According to DD-r2SCANH, boron nitride (BN) (#186) has a smallest vertical gap relative to the band gap E_g, both from DD-r2SCANH of 0.00 eV.
At the DD-r2SCANH with spin-orbit coupling level, HgZnBe2Te4 (#7) shows a smallest vertical gap relative to the band gap E_g, both from DD-r2SCANH of 0.18 eV.
According to DD-r2SCANH with spin-orbit coupling, K4Ag2InAlAs4 (#23) has a smallest vertical gap relative to the band gap E_g, both from DD-r2SCANH of 0.00 eV.
According to DD-r2SCANH with spin-orbit coupling, NaLiSn2Br3Cl3 (#146) has a smallest vertical gap relative to the band gap E_g, both from DD-r2SCANH of 0.02 eV.
According to DD-r2SCANH with spin-orbit coupling, CsRbMgGeTe4 (#82) has a smallest vertical gap relative to the band gap E_g, both from DD-r2SCANH of 0.33 eV.
At the DD-r2SCANH with spin-orbit coupling level, Fe7Ga5Al19 (R-3) shows a smallest vertical gap relative to the band gap E_g, both from DD-r2SCANH of 0.26 eV.
At the DD-r2SCANH with spin-orbit coupling level, La3GaO6 (#36) shows a smallest vertical gap relative to the band gap E_g, both from DD-r2SCANH of 0.13 eV.
According to DD-r2SCANH with spin-orbit coupling, MgCdZn2Te4 (Cm) has a smallest vertical gap relative to the band gap E_g, both from DD-r2SCANH of 0.00 eV.
According to DD-r2SCANH with spin-orbit coupling, BaCaMgWN4 (#82) has a smallest vertical gap relative to the band gap E_g, both from DD-r2SCANH of 0.04 eV.
At the DD-r2SCANH with spin-orbit coupling level, ZnGa12As2Te13 (Cm) shows a smallest vertical gap relative to the band gap E_g, both from DD-r2SCANH of 0.12 eV.
According to DD-r2SCANH with spin-orbit coupling, KNbS2 (P63/mmc) has a smallest vertical gap relative to the band gap E_g, both from DD-r2SCANH of 0.29 eV.
At the DD-r2SCANH with spin-orbit coupling level, La5GaTi4O17 (#58) shows a smallest vertical gap relative to the band gap E_g, both from DD-r2SCANH of 0.12 eV.